Calculated properties

At the MS2 level, NbIr2Cu (P4/mmm) shows a mean density of states in a window of roughly ±0.2 eV centred on E_F of 0.244 states/eV per atom and a mean Fermi speed of 5.156 10⁵ m/s.
At the PBEsol level, LaRuP (P63/mmc) (remark: doubtful: the average over energy may be far from the value at the Fermi level itself, and can even change the other way) shows a mean density of states in a window of roughly ±0.2 eV centred on E_F of 0.909 states/eV per atom.
At the r2SCAN level, Pt2Ni3 (R-3m) shows a mean density of states in a window of roughly ±0.2 eV centred on E_F of 0.958 states/eV per atom, a spin polarisation of the electronic states near the Fermi level of -64.84 % and a max. atomic spin moment m_s of 0.997 Bohr magnetons.
According to r2SCAN+rVV10, Pd2PtAu (P4/mmm) has a mean density of states in a window of roughly ±0.2 eV centred on E_F of 1.473 states/eV per atom and a mean Fermi speed of 2.728 10⁵ m/s.
According to r2SCAN, Hf3ZrCN3 (Pm-3m) (under biaxial strain of +1.6% in the (110) plane) has a mean density of states in a window of roughly ±0.2 eV centred on E_F of 0.276 states/eV per atom, an energy relative to the unstrained structure of 10.64 meV/atom and a direction-averaged in-plane stress σ_ip (positive for tension) of 8.657 GPa.
At the LDA level, Ta2Tl (I4/mmm) shows a mean density of states in a window of roughly ±0.2 eV centred on E_F of 0.713 states/eV per atom and a mean Fermi speed of 3.930 10⁵ m/s.
According to r2SCAN, iron disilicide (FeSi2) (Fm-3m) (under biaxial strain of +1% in the (111) plane) has a mean density of states in a window of roughly ±0.2 eV centred on E_F of 0.843 states/eV per atom, a mean Fermi speed of 4.202 10⁵ m/s, an energy relative to the unstrained structure of 1.884 meV/atom and a direction-averaged in-plane stress σ_ip (positive for tension) of 2.328 GPa.
At the r2SCAN level, ZnRuGa (Pmmm) (on the lattice of MgRuGa) shows a mean density of states in a window of roughly ±0.2 eV centred on E_F of 0.509 states/eV per atom, a mean Fermi speed of 5.545 10⁵ m/s, an isotropically averaged Drude plasma energy of 5.539 eV and a bulk resistivity × MFP, directional mean of 11.62 10⁻¹⁶ Ω m².